Relaxed structures from a DFT study of these cases:
- H2 adsorbed on amorphous HfO2 with 6.7 OH per nm², carrying the product of Mo(C6H6)2 → Mo(C6H6)* + C6H6
- the reaction Mo(C6H6)* + H2 → Mo(H2)* + C6H6 (with the co-reactant's H-H bond parted) on amorphous HfO2 with 6.7 OH per nm², carrying the product of Mo(C6H6)2 → Mo(C6H6)* + C6H6
- the reaction Mo(C6H6)* + H2 → MoH(C6H6·H)* on amorphous HfO2 with 6.7 OH per nm², carrying the product of Mo(C6H6)2 → Mo(C6H6)* + C6H6

They can include metastable forms and reference structures, such as a clean host or a free molecule. Learned potentials proposed many of the starting structures, and made any amorphous part.

A slab (C6H20Hf28MoO63), relaxed in r2SCAN+rVV10 with the first 49 atoms held:
118
Lattice="11.0452 0 0 -0.3012 10.8186 0 0 0 30" pbc="T T F"
H 3.936 6.808 6
O 4.146 7.474 6.655
H 0.503 1.544 7.021
H 2.618 3.776 7.006
O 1.034 0.885 7.479
O 1.971 3.436 7.627
H 6.892 8.544 7.691
O 1.544 9.102 7.87
O 9.528 8.735 8.066
Hf 3.057 7.979 8.209
H 4.377 10.627 8.22
O 2.018 6.307 8.3
O 4.565 9.685 8.312
O 6.901 8.256 8.61
Hf -0.088 9.996 8.558
O 10.165 4.413 8.75
Hf 2.333 1.742 8.914
O 4.261 1.958 8.916
Hf 1.026 4.792 8.981
H 6.879 6.044 8.958
O 9.872 0.572 9.287
O 6.962 5.309 9.578
O 7.57 2.533 9.751
Hf 8.725 8.243 9.782
O 1.72 0.124 9.932
Hf 5.617 9.168 10.042
O 1.548 3.061 10.13
Hf 8.717 4.309 10.109
O 3.958 7.954 10.117
Hf 5.618 2.347 10.356
O 9.403 6.454 10.39
O 10.53 9.066 10.431
O 5.564 0.263 10.567
Hf 8.797 1.012 10.78
O 7.66 9.826 10.836
O 0.983 5.385 10.872
O 5.046 4.194 10.951
O 6.887 7.56 10.973
O 9.74 2.813 11.216
Hf 6.206 5.764 11.69
O 1.466 8.172 11.661
Hf 0.732 10.249 11.7
Hf -0.152 6.857 11.828
Hf 0.517 3.438 11.92
O 7.726 4.499 11.956
O 4.279 2.08 12.061
O 6.846 1.814 12.203
Hf 3.387 7.977 12.179
O 5.192 9.052 12.168
O 9.966 0.165 12.258
O 0.985 1.479 12.339
O 4.167 6.112 12.324
Hf 5.163 0.302 12.635
O 10.29 5.034 12.583
O 2.801 10.176 12.557
Hf 4.016 4.007 12.75
O 9.403 8.104 12.784
Hf 7.369 8.667 12.769
O 2.084 3.858 13.166
O 6.744 6.864 13.488
O 6.685 10.445 13.507
Hf 7.483 3.13 13.613
O 5.76 4.225 13.599
O 0.457 9.912 13.728
O 0.409 6.865 13.885
Hf 10.783 1.062 13.984
O -0.08 3.149 14.225
O 3.037 8.115 14.249
O 8.852 1.717 14.254
O 4.423 0.197 14.529
Hf 10.211 5.147 14.564
Hf 10.151 8.608 14.731
O 8.278 4.691 14.811
Hf 2.255 10.099 14.754
H 5.799 4.855 14.874
O 7.952 8.762 14.873
O 3.194 5.195 14.991
O 1.567 1.228 15.076
O 6.566 1.875 15.111
Hf 7.909 0.127 15.152
Hf 1.842 3.324 15.163
O 3.88 2.865 15.346
Hf 1.905 6.813 15.343
O 9.631 10.527 15.393
Hf 7.432 6.704 15.478
O 9.489 6.841 15.54
O 0.738 5.052 15.814
O 5.868 5.27 15.813
O 0.992 8.615 15.848
Hf 4.94 1.332 16.109
H 4.984 7.564 16.3
O 5.896 7.793 16.529
Hf 4.177 4.659 16.736
O 3.132 10.663 16.707
O 6.229 10.709 16.717
H 6.052 9.771 16.939
O 3.051 6.525 17.087
O 2.355 3.608 17.258
H 2.552 10.667 17.473
O 5.124 2.861 17.611
H 9.402 8.284 17.564
H 1.676 4.156 17.667
H 9.476 5.776 17.678
H 3.148 6.931 17.952
H 5.949 3.016 18.081
Mo 6.738 6.907 18.323
C 8.826 7.754 18.313
C 8.884 6.328 18.396
O 4.951 5.587 18.468
H 5.208 5.023 19.201
C 8.017 8.481 19.219
H 7.94 9.56 19.151
C 8.18 5.619 19.414
H 8.257 4.54 19.485
C 7.348 7.771 20.258
C 7.445 6.359 20.374
H 6.658 8.306 20.901
H 6.873 5.843 21.137

A slab (C6H22Hf28MoO63), relaxed in r2SCAN+rVV10 with the first 49 atoms held:
120
Lattice="11.0452 0 0 -0.3012 10.8186 0 0 0 30" pbc="T T F"
H 3.936 6.808 6
O 4.146 7.474 6.655
H 0.503 1.544 7.021
H 2.618 3.776 7.006
O 1.034 0.885 7.479
O 1.971 3.436 7.627
H 6.892 8.544 7.691
O 1.544 9.102 7.87
O 9.528 8.735 8.066
Hf 3.057 7.979 8.209
H 4.377 10.627 8.22
O 2.018 6.307 8.3
O 4.565 9.685 8.312
O 6.901 8.256 8.61
Hf -0.088 9.996 8.558
O 10.165 4.413 8.75
Hf 2.333 1.742 8.914
O 4.261 1.958 8.916
Hf 1.026 4.792 8.981
H 6.879 6.044 8.958
O 9.872 0.572 9.287
O 6.962 5.309 9.578
O 7.57 2.533 9.751
Hf 8.725 8.243 9.782
O 1.72 0.124 9.932
Hf 5.617 9.168 10.042
O 1.548 3.061 10.13
Hf 8.717 4.309 10.109
O 3.958 7.954 10.117
Hf 5.618 2.347 10.356
O 9.403 6.454 10.39
O 10.53 9.066 10.431
O 5.564 0.263 10.567
Hf 8.797 1.012 10.78
O 7.66 9.826 10.836
O 0.983 5.385 10.872
O 5.046 4.194 10.951
O 6.887 7.56 10.973
O 9.74 2.813 11.216
Hf 6.206 5.764 11.69
O 1.466 8.172 11.661
Hf 0.732 10.249 11.7
Hf -0.152 6.857 11.828
Hf 0.517 3.438 11.92
O 7.726 4.499 11.956
O 4.279 2.08 12.061
O 6.846 1.814 12.203
Hf 3.387 7.977 12.179
O 5.192 9.052 12.168
O 9.958 0.163 12.26
O 0.98 1.475 12.337
O 4.178 6.111 12.338
Hf 5.16 0.303 12.639
O 10.292 5.036 12.577
O 2.798 10.177 12.552
Hf 4.034 4.006 12.786
O 9.398 8.101 12.796
Hf 7.368 8.666 12.769
O 2.093 3.855 13.149
O 6.748 6.846 13.487
O 6.692 10.446 13.502
Hf 7.484 3.124 13.608
O 5.768 4.217 13.676
O 0.455 9.909 13.724
O 0.411 6.866 13.884
Hf 10.775 1.057 13.978
O -0.086 3.15 14.203
O 3.038 8.116 14.24
O 8.851 1.718 14.268
O 4.431 0.167 14.533
Hf 10.228 5.152 14.554
Hf 10.162 8.615 14.737
O 8.29 4.707 14.758
Hf 2.257 10.096 14.752
O 7.923 8.75 14.885
H 5.874 4.75 15.027
O 3.2 5.184 14.979
O 1.553 1.216 15.069
O 6.56 1.861 15.107
Hf 1.83 3.305 15.137
Hf 7.905 0.127 15.156
O 3.859 2.845 15.305
Hf 1.929 6.808 15.339
Hf 7.487 6.664 15.438
O 9.623 10.52 15.389
O 9.51 6.859 15.566
O 0.759 5.05 15.786
O 0.997 8.613 15.842
O 5.878 5.246 15.939
Hf 4.933 1.337 16.116
O 3.121 10.671 16.709
Hf 4.107 4.607 16.761
O 6.253 10.736 16.751
H 5.436 7.548 16.877
O 6.393 7.5 17.009
O 3.048 6.513 17.085
H 6.157 9.856 17.146
O 2.295 3.557 17.237
H 9.877 5.274 17.197
H 8.613 3.122 17.428
H 2.521 10.722 17.458
O 5.041 2.806 17.604
H 1.601 4.081 17.654
C 9.154 5.152 17.988
H 3.135 6.884 17.968
H 5.85 3.147 18.061
C 8.442 3.936 18.128
Mo 6.906 5.525 18.07
O 4.745 5.391 18.598
H 9.311 7.228 18.595
C 8.844 6.271 18.802
H 4.271 8.886 18.891
H 4.748 8.339 19.064
C 7.572 3.753 19.252
H 4.752 4.846 19.39
H 7.158 2.776 19.483
C 7.951 6.125 19.911
C 7.382 4.847 20.14
H 7.749 6.949 20.583
H 6.635 4.752 20.926

A slab (C6H20Hf28MoO63), relaxed in r2SCAN+rVV10 with the first 49 atoms held:
118
Lattice="11.0452 0 0 -0.3012 10.8186 0 0 0 30" pbc="T T F"
H 3.936 6.808 6
O 4.146 7.474 6.655
H 0.503 1.544 7.021
H 2.618 3.776 7.006
O 1.034 0.885 7.479
O 1.971 3.436 7.627
H 6.892 8.544 7.691
O 1.544 9.102 7.87
O 9.528 8.735 8.066
Hf 3.057 7.979 8.209
H 4.377 10.627 8.22
O 2.018 6.307 8.3
O 4.565 9.685 8.312
O 6.901 8.256 8.61
Hf -0.088 9.996 8.558
O 10.165 4.413 8.75
Hf 2.333 1.742 8.914
O 4.261 1.958 8.916
Hf 1.026 4.792 8.981
H 6.879 6.044 8.958
O 9.872 0.572 9.287
O 6.962 5.309 9.578
O 7.57 2.533 9.751
Hf 8.725 8.243 9.782
O 1.72 0.124 9.932
Hf 5.617 9.168 10.042
O 1.548 3.061 10.13
Hf 8.717 4.309 10.109
O 3.958 7.954 10.117
Hf 5.618 2.347 10.356
O 9.403 6.454 10.39
O 10.53 9.066 10.431
O 5.564 0.263 10.567
Hf 8.797 1.012 10.78
O 7.66 9.826 10.836
O 0.983 5.385 10.872
O 5.046 4.194 10.951
O 6.887 7.56 10.973
O 9.74 2.813 11.216
Hf 6.206 5.764 11.69
O 1.466 8.172 11.661
Hf 0.732 10.249 11.7
Hf -0.152 6.857 11.828
Hf 0.517 3.438 11.92
O 7.726 4.499 11.956
O 4.279 2.08 12.061
O 6.846 1.814 12.203
Hf 3.387 7.977 12.179
O 5.192 9.052 12.168
O 9.958 0.161 12.261
O 0.979 1.474 12.337
O 4.178 6.11 12.337
Hf 5.16 0.304 12.638
O 10.293 5.035 12.579
O 2.8 10.176 12.552
Hf 4.033 4.009 12.782
O 9.398 8.099 12.793
Hf 7.369 8.667 12.767
O 2.095 3.842 13.15
O 6.744 6.849 13.486
O 6.692 10.445 13.501
Hf 7.485 3.124 13.61
O 5.763 4.207 13.681
O 0.456 9.907 13.723
O 0.41 6.867 13.884
Hf 10.778 1.057 13.979
O -0.084 3.15 14.211
O 3.039 8.113 14.239
O 8.853 1.719 14.265
O 4.429 0.178 14.531
Hf 10.223 5.154 14.558
Hf 10.164 8.611 14.736
O 8.282 4.71 14.757
Hf 2.257 10.097 14.753
O 7.93 8.751 14.881
H 5.88 4.745 15.03
O 3.194 5.17 14.976
O 1.556 1.214 15.068
O 6.566 1.857 15.117
Hf 1.831 3.308 15.144
Hf 7.908 0.125 15.153
O 3.858 2.835 15.342
Hf 1.93 6.805 15.339
Hf 7.474 6.681 15.441
O 9.626 10.519 15.388
O 9.504 6.856 15.566
O 0.756 5.054 15.792
O 0.996 8.609 15.842
O 5.876 5.247 15.938
Hf 4.942 1.322 16.125
H 5.306 7.555 16.711
O 3.131 10.653 16.706
O 6.251 10.7 16.736
Hf 4.114 4.599 16.762
O 6.253 7.572 16.908
H 9.713 5.027 17.144
O 3.087 6.534 17.063
H 6.142 9.79 17.063
O 2.295 3.561 17.246
H 2.551 10.664 17.473
O 5.083 2.807 17.612
H 1.609 4.085 17.674
H 8.407 3.049 17.92
C 9.033 5.131 17.978
H 3.155 6.864 17.963
H 5.892 3.141 18.051
Mo 6.841 5.665 18.078
H 9.391 7.268 18.173
C 8.292 4.009 18.415
O 4.676 5.375 18.621
C 8.857 6.415 18.572
H 4.746 4.8 19.388
C 7.462 4.137 19.569
C 8.016 6.551 19.721
H 6.931 3.276 19.964
C 7.367 5.401 20.223
H 7.886 7.509 20.208
H 6.651 5.522 21.031

A slab (C6H22Hf28MoO63), relaxed in r2SCAN+rVV10 with the first 49 atoms held:
120
Lattice="11.0452 0 0 -0.3012 10.8186 0 0 0 30" pbc="T T F"
H 3.936 6.808 6
O 4.146 7.474 6.655
H 0.503 1.544 7.021
H 2.618 3.776 7.006
O 1.034 0.885 7.479
O 1.971 3.436 7.627
H 6.892 8.544 7.691
O 1.544 9.102 7.87
O 9.528 8.735 8.066
Hf 3.057 7.979 8.209
H 4.377 10.627 8.22
O 2.018 6.307 8.3
O 4.565 9.685 8.312
O 6.901 8.256 8.61
Hf -0.088 9.996 8.558
O 10.165 4.413 8.75
Hf 2.333 1.742 8.914
O 4.261 1.958 8.916
Hf 1.026 4.792 8.981
H 6.879 6.044 8.958
O 9.872 0.572 9.287
O 6.962 5.309 9.578
O 7.57 2.533 9.751
Hf 8.725 8.243 9.782
O 1.72 0.124 9.932
Hf 5.617 9.168 10.042
O 1.548 3.061 10.13
Hf 8.717 4.309 10.109
O 3.958 7.954 10.117
Hf 5.618 2.347 10.356
O 9.403 6.454 10.39
O 10.53 9.066 10.431
O 5.564 0.263 10.567
Hf 8.797 1.012 10.78
O 7.66 9.826 10.836
O 0.983 5.385 10.872
O 5.046 4.194 10.951
O 6.887 7.56 10.973
O 9.74 2.813 11.216
Hf 6.206 5.764 11.69
O 1.466 8.172 11.661
Hf 0.732 10.249 11.7
Hf -0.152 6.857 11.828
Hf 0.517 3.438 11.92
O 7.726 4.499 11.956
O 4.279 2.08 12.061
O 6.846 1.814 12.203
Hf 3.387 7.977 12.179
O 5.192 9.052 12.168
O 9.966 0.167 12.258
O 0.985 1.48 12.339
O 4.169 6.115 12.326
Hf 5.167 0.302 12.634
O 10.296 5.037 12.594
O 2.799 10.175 12.556
Hf 4.011 4.005 12.741
O 9.409 8.104 12.788
Hf 7.38 8.674 12.761
O 2.082 3.861 13.168
O 6.761 6.864 13.479
O 6.69 10.447 13.5
Hf 7.482 3.135 13.613
O 5.757 4.229 13.58
O 0.456 9.91 13.73
O 0.405 6.87 13.901
Hf 10.79 1.067 13.988
O 8.856 1.724 14.248
O -0.076 3.153 14.24
O 3.035 8.11 14.251
O 4.426 0.188 14.526
Hf 10.207 5.152 14.579
Hf 10.154 8.605 14.746
O 8.269 4.699 14.802
H 5.764 4.891 14.831
Hf 2.254 10.099 14.754
O 7.954 8.767 14.866
O 3.182 5.193 15.004
Hf 7.913 0.136 15.144
O 1.576 1.23 15.074
O 6.566 1.879 15.101
Hf 1.847 3.338 15.172
O 3.887 2.871 15.348
Hf 1.909 6.811 15.358
O 9.632 10.532 15.39
Hf 7.413 6.723 15.46
O 9.472 6.841 15.563
O 0.736 5.059 15.83
O 5.837 5.309 15.766
O 0.997 8.619 15.858
Hf 4.938 1.33 16.099
H 4.987 7.593 16.256
O 5.891 7.847 16.485
Hf 4.201 4.66 16.747
O 3.134 10.664 16.709
O 6.228 10.711 16.702
H 6.047 9.765 16.886
O 3.085 6.523 17.102
O 2.368 3.615 17.265
H 7.628 6.024 17.424
H 9.181 8.577 17.479
H 2.54 10.689 17.464
O 5.136 2.846 17.609
H 1.69 4.163 17.677
H 3.185 6.951 17.957
H 5.951 2.961 18.104
H 9.885 6.266 18.144
C 8.69 8.041 18.29
Mo 6.687 7.115 18.385
O 5.054 5.548 18.46
C 9.422 6.87 18.929
H 7.626 9.875 18.925
H 5.39 4.948 19.131
C 7.832 8.828 19.12
C 8.284 6.09 19.577
H 10.217 7.163 19.638
H 8.392 5.017 19.717
C 7.257 8.181 20.256
C 7.424 6.785 20.464
H 6.489 8.703 20.823
H 6.861 6.286 21.247

A slab (C6H22Hf28MoO63, net moment 2 μB), relaxed in r2SCAN+rVV10 with the first 49 atoms held:
120
Lattice="11.0452 0 0 -0.3012 10.8186 0 0 0 30" pbc="T T F"
H 3.936 6.808 6
O 4.146 7.474 6.655
H 0.503 1.544 7.021
H 2.618 3.776 7.006
O 1.034 0.885 7.479
O 1.971 3.436 7.627
H 6.892 8.544 7.691
O 1.544 9.102 7.87
O 9.528 8.735 8.066
Hf 3.057 7.979 8.209
H 4.377 10.627 8.22
O 2.018 6.307 8.3
O 4.565 9.685 8.312
O 6.901 8.256 8.61
Hf -0.088 9.996 8.558
O 10.165 4.413 8.75
Hf 2.333 1.742 8.914
O 4.261 1.958 8.916
Hf 1.026 4.792 8.981
H 6.879 6.044 8.958
O 9.872 0.572 9.287
O 6.962 5.309 9.578
O 7.57 2.533 9.751
Hf 8.725 8.243 9.782
O 1.72 0.124 9.932
Hf 5.617 9.168 10.042
O 1.548 3.061 10.13
Hf 8.717 4.309 10.109
O 3.958 7.954 10.117
Hf 5.618 2.347 10.356
O 9.403 6.454 10.39
O 10.53 9.066 10.431
O 5.564 0.263 10.567
Hf 8.797 1.012 10.78
O 7.66 9.826 10.836
O 0.983 5.385 10.872
O 5.046 4.194 10.951
O 6.887 7.56 10.973
O 9.74 2.813 11.216
Hf 6.206 5.764 11.69
O 1.466 8.172 11.661
Hf 0.732 10.249 11.7
Hf -0.152 6.857 11.828
Hf 0.517 3.438 11.92
O 7.726 4.499 11.956
O 4.279 2.08 12.061
O 6.846 1.814 12.203
Hf 3.387 7.977 12.179
O 5.192 9.052 12.168
O 9.966 0.167 12.26
O 0.983 1.481 12.34
O 4.166 6.114 12.323
Hf 5.168 0.302 12.633
O 10.301 5.038 12.601
O 2.799 10.175 12.556
Hf 4.008 4.005 12.736
O 9.411 8.099 12.789
Hf 7.381 8.67 12.762
O 2.081 3.852 13.168
O 6.759 6.86 13.474
O 6.691 10.445 13.499
Hf 7.48 3.139 13.613
O 5.752 4.231 13.579
O 0.457 9.911 13.73
O 0.408 6.871 13.907
Hf 10.793 1.069 13.99
O 8.858 1.728 14.245
O -0.076 3.157 14.251
O 3.037 8.11 14.251
O 4.427 0.19 14.525
Hf 10.212 5.158 14.588
Hf 10.158 8.604 14.746
O 8.269 4.71 14.794
H 5.729 4.94 14.805
Hf 2.255 10.1 14.754
O 7.961 8.765 14.863
O 3.173 5.182 15.001
Hf 7.918 0.138 15.139
O 1.58 1.23 15.075
O 6.568 1.88 15.099
Hf 1.848 3.341 15.176
O 3.89 2.868 15.361
Hf 1.919 6.812 15.364
O 9.635 10.533 15.394
Hf 7.425 6.712 15.463
O 9.482 6.851 15.587
O 5.802 5.358 15.741
O 0.739 5.064 15.839
O 1.002 8.62 15.861
Hf 4.946 1.322 16.102
H 5.08 7.684 16.386
O 6.004 7.903 16.568
Hf 4.211 4.645 16.741
O 3.143 10.654 16.707
O 6.236 10.706 16.696
H 6.06 9.751 16.862
O 3.11 6.522 17.104
O 2.369 3.623 17.273
H 7.641 5.996 17.343
H 2.562 10.659 17.473
O 5.144 2.836 17.606
H 1.691 4.181 17.671
H 9.041 8.87 17.783
H 3.224 6.957 17.953
H 5.954 2.986 18.101
O 5.117 5.488 18.455
Mo 6.734 7.067 18.48
H 9.907 6.643 18.563
C 8.549 8.309 18.573
H 7.167 9.951 19.023
H 5.242 4.936 19.231
C 9.323 7.21 19.291
C 7.529 8.975 19.326
C 8.241 6.317 19.893
H 8.467 5.276 20.097
H 10.016 7.605 20.054
C 6.889 8.308 20.406
C 7.218 6.949 20.663
H 6.083 8.79 20.945
H 6.622 6.387 21.375

A slab (C6H22Hf28MoO63), relaxed in r2SCAN+rVV10 with the first 49 atoms held:
120
Lattice="11.0452 0 0 -0.3012 10.8186 0 0 0 30" pbc="T T F"
H 3.936 6.808 6
O 4.146 7.474 6.655
H 0.503 1.544 7.021
H 2.618 3.776 7.006
O 1.034 0.885 7.479
O 1.971 3.436 7.627
H 6.892 8.544 7.691
O 1.544 9.102 7.87
O 9.528 8.735 8.066
Hf 3.057 7.979 8.209
H 4.377 10.627 8.22
O 2.018 6.307 8.3
O 4.565 9.685 8.312
O 6.901 8.256 8.61
Hf -0.088 9.996 8.558
O 10.165 4.413 8.75
Hf 2.333 1.742 8.914
O 4.261 1.958 8.916
Hf 1.026 4.792 8.981
H 6.879 6.044 8.958
O 9.872 0.572 9.287
O 6.962 5.309 9.578
O 7.57 2.533 9.751
Hf 8.725 8.243 9.782
O 1.72 0.124 9.932
Hf 5.617 9.168 10.042
O 1.548 3.061 10.13
Hf 8.717 4.309 10.109
O 3.958 7.954 10.117
Hf 5.618 2.347 10.356
O 9.403 6.454 10.39
O 10.53 9.066 10.431
O 5.564 0.263 10.567
Hf 8.797 1.012 10.78
O 7.66 9.826 10.836
O 0.983 5.385 10.872
O 5.046 4.194 10.951
O 6.887 7.56 10.973
O 9.74 2.813 11.216
Hf 6.206 5.764 11.69
O 1.466 8.172 11.661
Hf 0.732 10.249 11.7
Hf -0.152 6.857 11.828
Hf 0.517 3.438 11.92
O 7.726 4.499 11.956
O 4.279 2.08 12.061
O 6.846 1.814 12.203
Hf 3.387 7.977 12.179
O 5.192 9.052 12.168
O 9.958 0.163 12.26
O 0.981 1.475 12.337
O 4.178 6.111 12.338
Hf 5.16 0.303 12.639
O 10.292 5.036 12.577
O 2.798 10.177 12.552
Hf 4.035 4.006 12.787
O 9.398 8.101 12.796
Hf 7.368 8.666 12.77
O 2.093 3.857 13.149
O 6.749 6.846 13.487
O 6.693 10.447 13.502
Hf 7.484 3.124 13.607
O 5.769 4.219 13.675
O 0.454 9.909 13.724
O 0.412 6.866 13.884
Hf 10.775 1.057 13.978
O -0.086 3.149 14.201
O 3.038 8.117 14.241
O 8.851 1.718 14.269
O 4.432 0.163 14.533
Hf 10.229 5.152 14.554
Hf 10.162 8.615 14.737
O 8.291 4.707 14.758
Hf 2.257 10.095 14.752
O 7.923 8.75 14.885
H 5.873 4.754 15.027
O 3.201 5.187 14.979
O 1.552 1.216 15.069
O 6.558 1.861 15.103
Hf 1.83 3.304 15.135
Hf 7.904 0.127 15.156
O 3.859 2.846 15.297
Hf 1.928 6.807 15.339
Hf 7.488 6.663 15.438
O 9.622 10.52 15.388
O 9.511 6.859 15.565
O 0.76 5.049 15.784
O 0.997 8.614 15.842
O 5.878 5.249 15.938
Hf 4.931 1.34 16.113
O 3.118 10.676 16.71
Hf 4.106 4.609 16.76
O 6.254 10.744 16.754
H 5.457 7.551 16.907
O 6.415 7.491 17.024
O 3.039 6.507 17.091
O 2.297 3.554 17.234
H 9.894 5.297 17.208
H 6.161 9.87 17.16
H 8.63 3.135 17.37
H 2.514 10.736 17.455
O 5.038 2.808 17.6
H 1.602 4.078 17.651
C 9.168 5.149 17.992
H 3.126 6.881 17.972
H 5.852 3.15 18.053
C 8.457 3.927 18.093
Mo 6.916 5.506 18.07
O 4.754 5.392 18.595
H 9.31 7.209 18.652
C 8.848 6.244 18.832
H 4.265 8.931 18.811
H 4.736 8.403 19.049
C 7.587 3.708 19.212
H 7.184 2.722 19.42
H 4.754 4.85 19.389
C 7.946 6.067 19.93
C 7.385 4.78 20.125
H 7.729 6.876 20.615
H 6.637 4.659 20.906

A slab (C6H22Hf28MoO63), relaxed in r2SCAN+rVV10 with the first 49 atoms held:
120
Lattice="11.0452 0 0 -0.3012 10.8186 0 0 0 30" pbc="T T F"
H 3.936 6.808 6
O 4.146 7.474 6.655
H 0.503 1.544 7.021
H 2.618 3.776 7.006
O 1.034 0.885 7.479
O 1.971 3.436 7.627
H 6.892 8.544 7.691
O 1.544 9.102 7.87
O 9.528 8.735 8.066
Hf 3.057 7.979 8.209
H 4.377 10.627 8.22
O 2.018 6.307 8.3
O 4.565 9.685 8.312
O 6.901 8.256 8.61
Hf -0.088 9.996 8.558
O 10.165 4.413 8.75
Hf 2.333 1.742 8.914
O 4.261 1.958 8.916
Hf 1.026 4.792 8.981
H 6.879 6.044 8.958
O 9.872 0.572 9.287
O 6.962 5.309 9.578
O 7.57 2.533 9.751
Hf 8.725 8.243 9.782
O 1.72 0.124 9.932
Hf 5.617 9.168 10.042
O 1.548 3.061 10.13
Hf 8.717 4.309 10.109
O 3.958 7.954 10.117
Hf 5.618 2.347 10.356
O 9.403 6.454 10.39
O 10.53 9.066 10.431
O 5.564 0.263 10.567
Hf 8.797 1.012 10.78
O 7.66 9.826 10.836
O 0.983 5.385 10.872
O 5.046 4.194 10.951
O 6.887 7.56 10.973
O 9.74 2.813 11.216
Hf 6.206 5.764 11.69
O 1.466 8.172 11.661
Hf 0.732 10.249 11.7
Hf -0.152 6.857 11.828
Hf 0.517 3.438 11.92
O 7.726 4.499 11.956
O 4.279 2.08 12.061
O 6.846 1.814 12.203
Hf 3.387 7.977 12.179
O 5.192 9.052 12.168
O 9.957 0.161 12.261
O 0.978 1.474 12.336
O 4.178 6.109 12.337
Hf 5.159 0.304 12.638
O 10.293 5.035 12.579
O 2.8 10.176 12.552
Hf 4.033 4.009 12.782
O 9.398 8.099 12.793
Hf 7.369 8.668 12.767
O 2.095 3.841 13.15
O 6.744 6.848 13.485
O 6.691 10.445 13.502
Hf 7.485 3.123 13.61
O 5.763 4.207 13.681
O 0.456 9.908 13.723
O 0.411 6.866 13.884
Hf 10.777 1.057 13.98
O -0.084 3.15 14.211
O 3.039 8.115 14.238
O 8.852 1.718 14.266
O 4.428 0.18 14.531
Hf 10.225 5.154 14.558
Hf 10.164 8.611 14.736
O 8.284 4.709 14.759
Hf 2.257 10.098 14.753
O 7.931 8.751 14.88
H 5.883 4.74 15.03
O 3.193 5.171 14.976
O 1.556 1.214 15.068
O 6.566 1.857 15.116
Hf 1.831 3.309 15.145
Hf 7.907 0.124 15.154
O 3.858 2.837 15.342
Hf 1.931 6.806 15.339
Hf 7.474 6.679 15.438
O 9.626 10.519 15.389
O 9.504 6.857 15.565
O 0.756 5.055 15.794
O 0.996 8.61 15.842
O 5.88 5.242 15.939
Hf 4.942 1.323 16.125
H 5.301 7.561 16.696
O 3.131 10.653 16.706
O 6.249 10.704 16.737
Hf 4.114 4.601 16.761
O 6.248 7.57 16.898
O 3.095 6.541 17.059
H 6.134 9.798 17.074
O 2.295 3.564 17.246
H 9.723 5.081 17.159
H 2.554 10.656 17.475
O 5.082 2.807 17.612
H 1.61 4.089 17.675
H 8.439 3.083 17.922
C 9.037 5.173 17.988
H 3.173 6.885 17.954
H 5.889 3.139 18.058
Mo 6.834 5.675 18.079
H 9.363 7.315 18.19
C 8.31 4.039 18.421
O 4.675 5.373 18.621
C 8.838 6.452 18.584
H 5.067 8.267 19.185
H 4.739 4.801 19.39
H 4.571 8.795 19.363
C 7.473 4.151 19.57
C 7.99 6.575 19.729
H 6.958 3.28 19.963
C 7.354 5.413 20.223
H 7.849 7.528 20.221
H 6.63 5.523 21.026

A slab (C6H20Hf28MoO63), relaxed in r2SCAN+rVV10 with the first 49 atoms held:
118
Lattice="11.0452 0 0 -0.3012 10.8186 0 0 0 30" pbc="T T F"
H 3.936 6.808 6
O 4.146 7.474 6.655
H 0.503 1.544 7.021
H 2.618 3.776 7.006
O 1.034 0.885 7.479
O 1.971 3.436 7.627
H 6.892 8.544 7.691
O 1.544 9.102 7.87
O 9.528 8.735 8.066
Hf 3.057 7.979 8.209
H 4.377 10.627 8.22
O 2.018 6.307 8.3
O 4.565 9.685 8.312
O 6.901 8.256 8.61
Hf -0.088 9.996 8.558
O 10.165 4.413 8.75
Hf 2.333 1.742 8.914
O 4.261 1.958 8.916
Hf 1.026 4.792 8.981
H 6.879 6.044 8.958
O 9.872 0.572 9.287
O 6.962 5.309 9.578
O 7.57 2.533 9.751
Hf 8.725 8.243 9.782
O 1.72 0.124 9.932
Hf 5.617 9.168 10.042
O 1.548 3.061 10.13
Hf 8.717 4.309 10.109
O 3.958 7.954 10.117
Hf 5.618 2.347 10.356
O 9.403 6.454 10.39
O 10.53 9.066 10.431
O 5.564 0.263 10.567
Hf 8.797 1.012 10.78
O 7.66 9.826 10.836
O 0.983 5.385 10.872
O 5.046 4.194 10.951
O 6.887 7.56 10.973
O 9.74 2.813 11.216
Hf 6.206 5.764 11.69
O 1.466 8.172 11.661
Hf 0.732 10.249 11.7
Hf -0.152 6.857 11.828
Hf 0.517 3.438 11.92
O 7.726 4.499 11.956
O 4.279 2.08 12.061
O 6.846 1.814 12.203
Hf 3.387 7.977 12.179
O 5.192 9.052 12.168
O 9.957 0.161 12.261
O 0.978 1.474 12.336
O 4.178 6.109 12.338
Hf 5.16 0.304 12.637
O 10.293 5.035 12.58
O 2.8 10.176 12.553
Hf 4.032 4.009 12.782
O 9.399 8.098 12.792
Hf 7.37 8.667 12.766
O 2.095 3.838 13.15
O 6.744 6.85 13.486
O 6.692 10.445 13.501
Hf 7.485 3.124 13.611
O 5.762 4.207 13.683
O 0.456 9.907 13.723
O 0.411 6.865 13.884
Hf 10.778 1.057 13.979
O -0.084 3.15 14.211
O 3.039 8.113 14.239
O 8.853 1.719 14.263
O 4.428 0.181 14.53
Hf 10.222 5.154 14.559
Hf 10.165 8.611 14.735
O 8.281 4.71 14.761
Hf 2.258 10.097 14.752
O 7.934 8.752 14.88
H 5.883 4.748 15.029
O 3.192 5.168 14.974
O 1.557 1.214 15.067
O 6.568 1.856 15.118
Hf 1.831 3.308 15.146
Hf 7.908 0.125 15.152
O 3.858 2.833 15.349
Hf 1.929 6.804 15.338
Hf 7.471 6.688 15.442
O 9.627 10.519 15.389
O 9.504 6.855 15.562
O 0.754 5.053 15.795
O 0.996 8.608 15.843
O 5.878 5.251 15.938
Hf 4.945 1.318 16.126
H 5.262 7.565 16.649
O 3.131 10.651 16.706
O 6.245 10.687 16.727
Hf 4.117 4.599 16.759
O 6.205 7.601 16.867
H 6.129 9.768 17.031
O 3.095 6.537 17.057
O 2.299 3.56 17.248
H 9.659 4.99 17.168
H 2.553 10.655 17.474
O 5.106 2.811 17.608
H 1.616 4.084 17.682
H 5.93 3.141 18.019
C 8.992 5.166 18.001
H 3.163 6.865 17.958
H 8.361 3.085 18.12
Mo 6.816 5.731 18.085
H 9.399 7.306 18.057
C 8.253 4.083 18.536
C 8.849 6.492 18.512
O 4.66 5.367 18.624
H 4.751 4.779 19.379
C 7.437 4.313 19.68
C 8.016 6.722 19.651
H 6.873 3.496 20.122
H 7.889 7.718 20.056
C 7.354 5.623 20.24
H 6.652 5.81 21.047
